First-principles data

Within DFT (r2SCAN), an extra Sn atom in phosphosilicate glass with one P to eight Si (charge 0, mean over cells' lowest sites) (remark: the glass is a bond-switching model) is found to have a Bader charge of Sn of 1.48 e and a net spin moment of 0.0 μB. a substitutional Zr impurity at a lattice site 2.2 Å beneath the (110) surface of Ta was studied in r2SCAN+rVV10 on rescaled rev-vdW-DF2 geometries (remark: the same calculation in rev-vdW-DF2 missed its lab check on pure metals), where its substitution energy (Zr taken from solid Zr, Ta returned to solid Ta) equals 0.60 eV and its segregation energy (from the like site 4.6 Å deep, negative if this site is favored) equals 0.03 eV. Al-site-doped AlAs (F-43m) with 3.4×10²⁰ Si atoms per cm³ (1.56% of that sublattice) (non-SOC calculation, ordered array of neutral impurities, host at its undoped r2SCAN lattice constants) was studied in LAK on r2SCAN geometries (remark: not checked against measurements), where its shift of the valence band edge on doping (aligned at the host's cores) equals -0.014 eV, its spectral weight kept by the valence band edge equals 99 %, its share of the valence band edge on Si equals 0.1 %, its shift of the conduction band edge on doping (aligned at the host's cores) equals -0.038 eV, its spectral weight kept by the conduction band edge equals 97 % and its share of the conduction band edge on Si equals 3.5 %. Within PBEsol on r2SCAN geometries, Nb migration by the vacancy mechanism in Ti2AlC [P63/mmc] (on Al's site, paired with a vacancy of Al) (remark: not checked against measurements; an upper bound; activation energies built on it missed their lab check) is found to have a migration barrier (within the (001) plane) of 0.65 eV and a top of the highest hop in which the guest moves (above the lowest guest-vacancy pair) of 0.60 eV. The complex formed by aluminum-site germanium and aluminum-site calcium in w-aluminum nitride (charge +1, spin 1/2, about C1 symmetry, nucleus: Al with 4 N at 1.86 to 1.94 Å, 1.94 Å from the atom with the most spin) was studied in r2SCAN on HSE06 geometries, where its quadrupole coupling eQVzz/h of ²⁷Al equals 8.83 MHz and its net spin on the atom (in its Voronoi cell) equals -0.003 electrons. Within hybrid DFT (HSE06), tetragonal (P42/nmc) Hf0.25Zr0.75O2 with Si on 3.12% of the cation sites (stress-free, one quasi-random Zr24Hf7SiO64 cell) (remark: not checked against measurements) is found to have a mean optical permittivity of 4.63. Within r2SCAN ΔSCF on HSE06 geometries, a Ga atom (bonded to 1 O at 1.89 Å and 3 N at 1.93 to 1.95 Å; bonded to the added O; 0.9 Å into the GaN from the interface at the Ga face (0001) of GaN) at a Ga dangling bond (backed by three N) with added OH (charge 0; 0.2 Å into the amorphous Al2SiO5 from the interface at the Ga face (0001) of GaN) in a stack of GaN(0001)–Al2SiO5 interface structure (remark: atoms' shifts narrowly missed their lab check; one small model of the interface) is found to have a core-level Ga 2p binding-energy shift (relative to the same atom without the defect) of 0.65 eV. Within DFT (r2SCAN), Co migration by the interstitial mechanism in theta-Al2O3 [C2/m] (path: the lowest for long-range travel along one line, charge 0) (remark: not checked against measurements) is found to have a migration barrier of 0.10 eV.